Simulation summary

## pristine TiN(100), reaction RuCp2 → C10H9Ru* + H* (by C-H scission, with the H going to the surface's N; RuCp2 = bis(cyclopentadienyl)ruthenium) at a full inhibitor layer of butanal (bound by butanal → C4H7O* + ½ H2; 5.6 per nm²), in-plane cell area 1.78 nm², pressure of the gas 10 Pa
transition-state theory on rev-vdW-DF2//r2SCAN+rVV10 results
remark: not checked against measurements; a spectator ligand has slipped on or left its metal; an unconfirmed saddle; its electronic state is in doubt; the inhibitors move aside, over an unknown barrier; the product can fall back, so it assumes a further step that takes 1 s; with estimated vibrations
log10 of the net rate per site in s⁻¹ at 150 °C, ignoring competing reactions: -48.2
log10 of the net rate per site in s⁻¹ at 250 °C, ignoring competing reactions: -41.3
log10 of the net rate per site in s⁻¹ at 350 °C, ignoring competing reactions: -36.6

## solid Fe(C5Me5)2, molecular crystal, space group Cmce, 2 formula units per primitive cell
PBE0-D4//rev-vdW-DF2 results
remark: the same calculation in rev-vdW-DF2 missed its lab check on differences between like compounds
static sublimation energy without vibrational contributions: 96.2 kJ mol⁻¹
heat of sublimation at 298 K: 92.2 kJ mol⁻¹
D4 dispersion correction to the static sublimation energy: 111.7 kJ mol⁻¹

## bare Cu(111), reaction Hf(MeCp)2Me(OMe) → Hf(MeCp)2(OMe)* + Me* (Hf(MeCp)2Me(OMe) = methoxo(methyl)bis(methylcyclopentadienyl)hafnium) at a full inhibitor layer of 3-hexyne (bound by hexyne → C6H9* + ½ H2; 2.7 per nm²), 1.48 nm² cell
r2SCAN+rVV10 results
remark: not checked against measurements; an unconfirmed saddle; the inhibitors move aside, over an unknown barrier
transition-state energy relative to the separated reactants: 2.22 eV
Ea from the adsorbed state: 2.94 eV
ΔETS = ETS(with inhibitor) − ETS(without inhibitor), best site on each surface: 2.85 eV

## interstitial Ir in a-SiCN:H with 39 at.% H, charge state q = 0, lowest-energy site per supercell, averaged over supercells
r²SCAN results
remark: this method missed its lab check; the glass is a bond-switching model
shortest interatomic distance from Ir: 1.61 angstrom

## Ni(111) with adsorbed CCHCHC
RPBE//rev-vdW-DF2 results
remark: the same calculation in rev-vdW-DF2 missed its lab check
formation energy (reference species: CH4(g), H2(g)): 6.26 eV

## Ru(0001) with adsorbed RuCl2
rev-vdW-DF2 results
remark: this method missed its lab check
E_f [reference phases: Ru(s), HCl(g), H2(g)]: -1.71 eV

## tetragonal WSi2 (space group I4/mmm), C11b-type, [001] tensile test with a constant 2 GPa hydrostatic tensile preload, lateral and shear stresses relaxed, stress and strain zeroed at the preload
RPBE results
remark: not checked against measurements; in r2SCAN an instability sets in before the peak
theoretical tensile strength, taken at the first true-stress peak: 32.3 GPa
engineering tensile strain at peak stress: 17.5 %

## gaseous GaMe2, name: dimethylgallium
ωB97X-D3(BJ) results
charge on the Ga atom from Hirshfeld population analysis (HPA): 0.33 e
Hirshfeld charge on each CH3 ligand: -0.17 e
net Hirshfeld spin population at the Ga site: 0.73
Hirshfeld ρs per Me ligand: 0.14